Simulation summary

According to PBE+D3(BJ), TaMoS2Se2 (space group P3m1, #156) has a density of states within about 0.2 eV of the Fermi energy of 0.434 states/eV per atom.

According to WC, MnTe (space group P63/mmc) (+2% biaxial strain in the (0001) plane, other dimensions held) (remark: doubtful) has a density of states within about 0.2 eV of the Fermi energy of 0.323 states/eV per atom.